First-principles data

Crystal & Symmetry & Case & Method & Magnetization M [μB/atom] \\
\hline
RuPdPtNi & Pmmm, No. 47 & using the RuCoPtNi cell parameters & DFT-PBE & 0.0 \\
Hf$_{2}$VN$_{3}$ & Immm, No. 71 & antiferromagnetic order between adjacent (110) planes & DFT-r2SCAN & 0.0 \\
CoCu$_{3}$ & Cmmm, No. 65 & - & BLYP & 0.3 \\
MnFePdNi$_{9}$ & Amm2, No. 38 & - & DFT-r2SCAN & 1.1 \\
Fe$_{5}$NiTe$_{6}$ & P$\bar{3}$m1, No. 164 & - & WC & 0.8 \\
Re$_{4}$Co$_{3}$B$_{4}$ & P4/mbm, No. 127 & - & DFT-PBE & 0.0 \\
FeCoO$_{2}$ & P3m1, No. 156 & +0.75% uniaxial strain parallel to [0001] & vdW-DF-C09 & 1.7 \\
Ba$_{2}$Mn$_{2}$NiF$_{10}$ & C2/m, No. 12 & - & DFT-r2SCAN & 0.0 \\